Computed values

Na5As2H [Cmc21, orthorhombic] by r2SCAN with independent particles and r2SCAN's gap => high-frequency dielectric constant ε∞ in the independent-particle approximation 6.08, spread of the absorption onset energy E_onset between polarisations 0.30 eV